MoCl$_5$/SiH$_4$/H$_2$ thermal ALD of MoSi$_2$ on Mo/Si-terminated tetragonal MoSi$_2$(110), doses: 10 Pa for 2 s then 100 Pa for 10 s then 100 Pa for 10 s, with 5 s purges; a mean-field microkinetic model on rev-vdW-DF2 (worse than guessing on published processes) (remark: this model missed its lab check; some by-products' volatility is assumed; the precursor may go on decomposing, so the real window may end far lower; the film may be impure; by-products leave only because the model's crowding weakens their binding; the window has gaps; a dose's limit may be the assumed depth at some temperatures); minimum temperature of the ALD window, scanned from 50 to 400 °C 150 °C; upper bound of the ALD temperature window, 50–400 °C scan 400 °C
AB-type thermal ALD of Rh on the Rh(211) surface (A = Rh(hfac)(CO)$_2$, B = H$_2$), doses: 10 Pa for 2 s then 100 Pa for 10 s, with 5 s purges, hfac: hexafluoroacetylacetonate; a mean-field microkinetic model on r2SCAN+rVV10//rev-vdW-DF2 (worse than guessing on published processes) (remark: this model missed its lab check; every site acts as a step edge in the model; the precursor already loosens a ligand as it lands; the model has no sink for the precursor's carbon, so any that stays limits growth; the slab's lower magnetic state isn't used; the window has gaps; near this end, the cycles swing, perhaps falsely, and their mean is taken); minimum temperature of the ALD window, scanned from 50 to 400 °C 200 °C